First-principles data

HSE06 on r2SCAN geometries gives Si3Ge (P-4m2) with S on 6.25% of the Ge sites (7.5×10²⁰ cm⁻³) (ordered alloy, periodic array of neutral dopants, at the undoped r2SCAN lattice, no spin-orbit coupling) (remark: not checked against measurements; its carriers are neither clearly free nor bound) a computed mean energy of the impurity band in the gap (above the valence band edge) of 0.96 eV, a computed bottom of the impurity band in the gap (above the valence band edge) of 0.59 eV, a computed top of the impurity band in the gap (above the valence band edge) of 1.17 eV, a filling of the impurity band in the gap of 97 %, a share on S of the impurity band in the gap of 13 % and a share on S's neighbors of the impurity band in the gap of 34 %.
TASK on r2SCAN+rVV10 geometries gives 2H-MoTe2 (space group P63/mmc) doped with 1.6×10²¹ cm⁻³ arsenic occupying 6.25% of the tellurium sites (layered crystal in bulk form, neutral dopant superlattice, r2SCAN+rVV10 cell parameters of the undoped host, SOC excluded) (remark: not checked against measurements; its carriers are neither clearly free nor bound; the valence band edge is ill-defined) a computed mean energy of the impurity band in the gap (above the valence band edge) of 0.07 eV, a computed bottom of the impurity band in the gap (above the valence band edge) of -0.25 eV, a computed top of the impurity band in the gap (above the valence band edge) of 0.46 eV, a filling of the impurity band in the gap of 50 %, a share on As of the impurity band in the gap of 8 % and a share on As's neighbors of the impurity band in the gap of 51 %.
HSE06 on r2SCAN geometries predicts that In2O3:B (Ia-3, [B] = 9.5×10²⁰ cm⁻³, 3.12% of In sites) (periodic supercell, dopant charge state q = 0, site next to 6 O, undoped r2SCAN cell parameters, site point group 1, SOC not included) (remark: not checked against measurements; another form is close in energy, and other methods may prefer it) has a computed mean energy of the impurity band in the gap (above the valence band edge) of 0.18 eV, a computed bottom of the impurity band in the gap (above the valence band edge) of 0.11 eV, a computed top of the impurity band in the gap (above the valence band edge) of 0.26 eV, a filling of the impurity band in the gap of 100 %, a share on B of the impurity band in the gap of 0.0 % and a share on B's neighbors of the impurity band in the gap of 52 %.
DFT (r2SCAN) predicts that the P63mc phase of AlN incorporating 1.3×10²¹ Sb atoms per cm³ in place of 2.78% of its N atoms (periodic neutral impurities, r2SCAN lattice of the undoped host, spin-orbit coupling neglected) (remark: not checked against measurements) has a computed mean energy of the impurity band in the gap (above the valence band edge) of 1.72 eV, a computed bottom of the impurity band in the gap (above the valence band edge) of 1.43 eV, a computed top of the impurity band in the gap (above the valence band edge) of 2.09 eV, a filling of the impurity band in the gap of 100 %, a share on Sb of the impurity band in the gap of 50 % and a share on Sb's neighbors of the impurity band in the gap of 12 %.
LAK on r2SCAN geometries predicts that crystalline Si3Ge (P-4m2) with 7.5×10²⁰ cm⁻³ of O impurities at 2.08% Si-site occupancy (ordered alloy, periodic neutral dopants, site beside 2 Si and 2 Ge, undoped r2SCAN lattice, site symmetry mm2, no SOC) (remark: not checked against measurements) has a computed mean energy of the impurity band in the gap (above the valence band edge) of 0.78 eV, a computed bottom of the impurity band in the gap (above the valence band edge) of 0.61 eV, a computed top of the impurity band in the gap (above the valence band edge) of 1.07 eV, a filling of the impurity band in the gap of 0.0 %, a share on O of the impurity band in the gap of 1 % and a share on O's neighbors of the impurity band in the gap of 51 %.
DFT (r2SCAN) predicts that α-Ga2O3 (R-3c) with Sb on 3.12% of the Ga sites (1.3×10²¹ cm⁻³) (periodic array of neutral dopants, at the undoped r2SCAN lattice, no spin-orbit coupling) (remark: not checked against measurements) has a computed mean energy of the impurity band in the gap (above the valence band edge) of 2.62 eV, a computed bottom of the impurity band in the gap (above the valence band edge) of 2.35 eV, a computed top of the impurity band in the gap (above the valence band edge) of 2.68 eV, a filling of the impurity band in the gap of 100 %, a share on Sb of the impurity band in the gap of 34 % and a share on Sb's neighbors of the impurity band in the gap of 52 %.
LAK on r2SCAN geometries predicts that In2O3 (Ia-3) with S on 1.04% of the O sites (4.8×10²⁰ cm⁻³) (periodic array of neutral dopants, at the undoped r2SCAN lattice, no spin-orbit coupling) (remark: not checked against measurements) has a computed mean energy of the impurity band in the gap (above the valence band edge) of 0.29 eV, a computed bottom of the impurity band in the gap (above the valence band edge) of 0.20 eV, a computed top of the impurity band in the gap (above the valence band edge) of 0.39 eV, a filling of the impurity band in the gap of 100 %, a share on S of the impurity band in the gap of 22 % and a share on S's neighbors of the impurity band in the gap of 7 %.
LAK on r2SCAN geometries gives Se-doped 4H-SiC (P6₃mc, 1.56% of C sites substituted, 7.6×10²⁰ cm⁻³) (dopants neutral and periodically repeated, site with 4 Si nearest neighbours (hexagonal), cell held at the undoped r2SCAN lattice, Wyckoff site symmetry m, SOC off) (remark: not checked against measurements; another form is close in energy, and other methods may prefer it) a computed mean energy of the impurity band in the gap (above the valence band edge) of 2.20 eV, a computed bottom of the impurity band in the gap (above the valence band edge) of 1.90 eV, a computed top of the impurity band in the gap (above the valence band edge) of 2.33 eV, a filling of the impurity band in the gap of 100 %, a share on Se of the impurity band in the gap of 3 % and a share on Se's neighbors of the impurity band in the gap of 25 %.
TASK on r2SCAN geometries predicts that GaN (P63mc) with Bi on 1.39% of the N sites (6.1×10²⁰ cm⁻³) (periodic array of neutral dopants, at the undoped r2SCAN lattice, no spin-orbit coupling) (remark: not checked against measurements) has a computed mean energy of the impurity band in the gap (above the valence band edge) of 1.01 eV, a computed bottom of the impurity band in the gap (above the valence band edge) of 0.89 eV, a computed top of the impurity band in the gap (above the valence band edge) of 1.11 eV, a filling of the impurity band in the gap of 100 %, a share on Bi of the impurity band in the gap of 34 % and a share on Bi's neighbors of the impurity band in the gap of 18 %.
TASK on r2SCAN geometries predicts that Ge (Fd-3m) with O on 3.12% of the Ge sites (1.4×10²¹ cm⁻³) (periodic array of neutral dopants, at the undoped r2SCAN lattice, site symmetry mm2, no spin-orbit coupling, conduction band edge taken at L) (remark: not checked against measurements; the host is distorted throughout the cell; another form is close in energy, and other methods may prefer it; its carriers are neither clearly free nor bound; the valence band edge is ill-defined) has a computed mean energy of the impurity band in the gap (above the valence band edge) of 0.22 eV, a computed bottom of the impurity band in the gap (above the valence band edge) of -0.13 eV, a computed top of the impurity band in the gap (above the valence band edge) of 0.75 eV, a filling of the impurity band in the gap of 2 %, a share on O of the impurity band in the gap of 3 % and a share on O's neighbors of the impurity band in the gap of 40 %.
LAK on r2SCAN geometries gives Sb-doped GaN (P63mc, 1.39% of N sites substituted, 6.1×10²⁰ cm⁻³) (periodic neutral impurities, r2SCAN lattice of the undoped host, spin-orbit coupling neglected) (remark: not checked against measurements) a computed mean energy of the impurity band in the gap (above the valence band edge) of 0.76 eV, a computed bottom of the impurity band in the gap (above the valence band edge) of 0.65 eV, a computed top of the impurity band in the gap (above the valence band edge) of 0.87 eV, a filling of the impurity band in the gap of 100 %, a share on Sb of the impurity band in the gap of 37 % and a share on Sb's neighbors of the impurity band in the gap of 17 %.